First-principles data

* orthorhombic Cd4Zn3Te7 (cadmium zinc telluride) (Imm2), neutral vacant Zn site (Va_Zn) (site 3 of 3), 28-atom cell, from the pure elements: SevenNet-l3i5 (machine-learned potential) ΔEf 1.7 eV
* trigonal Zr-Co-Pd-Al compound Zr3Co2PdAl3 (P31m), neutral Pd on the Al site (Pd_Al), 27-atom cell, from the pure elements: r2SCAN ΔEf 0.6 eV
* Co2Ni2Si3Ge5 (Cm), neutral Si vacancy (site 3 of 3), 36-atom cell, from the pure elements: BEEF-vdW (remark: doubtful: it includes the strain energy of another functional's geometry) ΔEf 1.4 eV
* tetragonal Sr-Pt-Ga-Sn compound Sr2Pt3Ga4Sn (P-4m2), neutral vacant Ga site (Va_Ga) (site 1 of 3), 30-atom cell, from the pure elements: optB88-vdW (remark: doubtful: it includes the strain energy of another functional's geometry) ΔEf 1.5 eV